At the LDA level, a 2D sheet of PbAt2 (P63mc) (2 layers thick) shows a calculated direct band gap of 1.863 eV.

At the r2SCAN level, Hf substituting for Zr in ZrGa2 (Cmmm) (25% Hf) shows a lattice constant a of 3.971 Å, a b lattice parameter of 12.88 Å, a c-axis length of 4.120 Å, an average nearest-neighbor distance at the 12-coordinate dopant site of 2.934 Å and a volume change per atom of -0.822 %.

At the PBEsol level, K2RbFrBr3Cl (Pm) shows a Hill shear modulus of 7.12 GPa, an aggregate Young's modulus Y (VRH) of 18.36 GPa, a maximum zone-centre vibrational frequency of the computational cell of 130.0 cm-1, a formation energy referenced to the P2/m phases of FrRbK2Cl4 and FrRbK2Br4 of 1.560 meV/atom, a Poisson's ratio (Voigt–Reuss–Hill average) of 0.289 and a longitudinal wave velocity of the polycrystalline aggregate of 2.596 km/s.

According to v2-sregTM, the (11-20) surface plane of CsBr3 (R-3m) (film 16.0 angstroms in thickness) has an electron affinity of 4.23 eV.